LDA predicts that ordered LaNiSn0.5Si0.5N (P2_1/m, monoclinic) (SL with (m, n) = (2, 2)) (remark: doubtful: it includes the strain energy of another functional's geometry) has a ΔH_f of -1.05 eV/atom.

r2SCAN predicts that CuInSeS (P-4, tetragonal) (SL with (m, n) = (2, 2)) (remark: doubtful: the gap is so narrow that the bands may be inverted) has a hole effective mass (harmonic mean over directions) of 0.135 m0.

HSE06 gives ordered Mo3Mg0.5Cd0.5 (Pm-3, cubic) (SL with (m, n) = (1, 1)) (remark: doubtful: the average over energy may be far from the value at the Fermi level itself, and can even change the other way) a D(E) averaged from about 0.4 eV below to about 0.4 eV above E_F of 0.329 states/eV per atom.

PBEsol gives Ca2Eu2As2O (Cmm2, orthorhombic) (SL with (m, n) = (2, 2)) an average distance between each Ca atom and its closest neighbour of 2.455 Å.

SCAN gives TaTiIr2Rh2Zn2 (P-4m2, tetragonal) (SL with (m, n) = (1, 1)) (remark: doubtful: the average over energy may be far from the value at the Fermi level itself, and can even change the other way) a D(E) averaged from about 0.4 eV below to about 0.4 eV above E_F of 0.283 states/eV per atom.

PET-OMat-S (machine-learned potential) predicts that ordered Mg0.5Cd0.5CoNiIn (P-4m2, tetragonal) (SL with (m, n) = (1, 1)) has a ΔH_f of 0.03 eV/atom.

r2SCAN predicts that LuHfMnNi2 (Pmmn, orthorhombic) (SL with (m, n) = (2, 2)) has a V/N of 16.6 Å3/atom.

PBEsol gives YLuAg2Te4 (P-3m1) (1 + 1 superlattice) a shear modulus (VRH average) of 22.68 GPa, an E_VRH of 60.28 GPa, an elastic stiffness constant C11 of 87.56 GPa, an elastic stiffness constant C12 of 41.65 GPa, an elastic stiffness constant C13 of 43.68 GPa and an elastic stiffness constant C33 of 96.51 GPa.

r2SCAN predicts that La2Co2NiPt (Pmna, orthorhombic) (SL with (m, n) = (2, 2)) has a D(E) averaged from about 0.4 eV below to about 0.4 eV above E_F of 0.802 states/eV per atom, a spin polarization near the Fermi level of -24.02 % and a highest spin magnetic moment among all atomic sites of 1.424 μB.

optPBE-vdW gives Cr2HfZrTa2C6 (Pmm2) (1 + 1 superlattice) a D(E) averaged from about 0.4 eV below to about 0.4 eV above E_F of 0.437 states/eV per atom, a spin polarization near the Fermi level of 38.55 % and a highest spin magnetic moment among all atomic sites of 1.992 μB.

MACE-MPA-0+D3(BJ) (machine-learned potential) gives BaSrCaSnO (Pmmm, orthorhombic) (SL with (m, n) = (1, 1)) a V/N of 27.2 Å3/atom.

PBEsol gives Ba4AgAuO4F2 (C2/m) (remark: doubtful) a hole effective mass (harmonic mean over directions) of 5.637 m0.

PBEsol+DMFT gives ZrMnGeC (P-6m2, hexagonal) a largest persistent d-electron local moment in the paramagnet of 0.921 μB, a largest instantaneous d-shell moment m_inst of 2.106 μB and a quasiparticle mass enhancement of 2.114.

HSE06 predicts that Rb4ZnCdPbSn (Cm, monoclinic) has a ΔH_f of -0.18 eV/atom.

r2SCAN gives Ca2AuO3 (C2/m, monoclinic) a calculated energy gap of 0.00 eV.

r2SCAN gives Au2InSn (P-6m2, hexagonal) (SL with (m, n) = (3, 3)) a V/N of 22.6 Å3/atom.

MGGAC gives Cr2As (Fm-3m) (remark: not the ground state) a D(E) averaged from about 0.4 eV below to about 0.4 eV above E_F of 0.567 states/eV per atom, a spin polarization near the Fermi level of -46.89 % and a highest spin magnetic moment among all atomic sites of 3.223 μB. As measured, Cr2As (Cu2Sb type, P4/nmm) has an ordered moment of 0.4 μB (for Cr, site M(I)).

HSE06 gives chalcopyrite CdSiAs2 an electron band mass of 0.08 m0.

PET-MAD-S 1.6+D3(BJ) (machine-learned potential) gives PNBrCl (Cm, monoclinic) (SL with (m, n) = (1, 1)) a V/N of 24.9 Å3/atom.

rSCAN gives NaLiPbGeBr6 (R3, rhombohedral) (remark: doubtful: it includes the strain energy of another functional's geometry) a ΔH_f of -1.28 eV/atom.

optPBE-vdW predicts that LaCuInGa2 (Imm2, orthorhombic) has a calculated energy gap of 0.00 eV.

vdW-DF-cx gives VCoIrSi3 (R3m, rhombohedral) (SL with (m, n) = (2, 2)) a D(E) averaged from about 0.4 eV below to about 0.4 eV above E_F of 0.428 states/eV per atom.

MS2 gives ordered RhAl0.5Ga0.5 (Fm-3m, cubic) (SL with (m, n) = (1, 1)) a D(E) averaged from about 0.4 eV below to about 0.4 eV above E_F of 0.375 states/eV per atom.

PET-OMAD-S (machine-learned potential) predicts that Ba3Ca3S5 (Cm, monoclinic) (SL with (m, n) = (1, 1)) has a V/N of 28.9 Å3/atom.

PBEsol gives Fe2B (I4/mcm, tetragonal) a net spin moment of 1.09 μ_B/atom. As measured, Fe2B (I4/mcm) has a saturation moment per atom of 1.27 μB (extrapolated to 0 K).

LDA gives a nanosheet of PbAt2 (double layer, interlayer rotation 180°, At over a subsurface At site) an ionization energy of 6.02 eV.

PBEsol gives LaYC4 (P4/nmm) (2 + 2 superlattice) a density of 5.074 g cm⁻³, a nearest-neighbor distance averaged over all atoms of 1.704 Å, a lattice parameter a of 3.773 Å, a c-axis lattice parameter of 12.68 Å, an average distance from Y to its 10 nearest neighbors of 2.684 Å and an average distance from La to its 10 nearest neighbors of 2.721 Å.

r2SCAN gives Sc2BiSb (P3m1) (2 + 2 superlattice) a V/N of 26.6 Å3/atom.

HSE06 gives InAl2PSb2 (Imm2, orthorhombic) a calculated energy gap of 1.56 eV.

PET-OMAD-S (machine-learned potential) gives Y3Ru2Cd (P4/mmm) a compression modulus of 86 GPa.

HISS gives AgAu (Pmma, orthorhombic) (SL with (m, n) = (1, 1)) a compression modulus of 116 GPa.

LDA predicts that RhSnPb (Cmce, orthorhombic) (SL with (m, n) = (1, 1)) (remark: doubtful: it includes the strain energy of another functional's geometry) has a ΔH_f of -0.25 eV/atom.